Simulation summary

formula & system & functional & remark & stable charge state q at E$_{F}$ = E$_{V}$ (amorphous ZrO$_{2}$) [e] & stable defect charge for the Fermi level at the bottom of the conduction band of amorphous ZrO$_{2}$ [e] \\
\hline
an O vacancy near the interface of amorphous ZrO2 on amorphous Al2O3 & 4.2 Å into the amorphous Al2O3 from interface 2, at a site bonded to 3 Al & DFT (r2SCAN) & one site in one model; shallow levels aren't counted; includes a wider rearrangement of the stack; a lower structure may be missing & 2 & 0.00 \\